First-principles data

Task: estimate the DD-PBE0 on HSE06 geometries result for an interstitial hydrogen atom (Hᵢ) in α-Ge (at the measured lattice, charge 0, spin 1/2, about D3d symmetry) (remark: this charge is never the stable one; probably depends on the cell's size).
Answer: spin population summed over all Ge atoms 0.96 electrons and spin population summed over all H atoms 0.04 electrons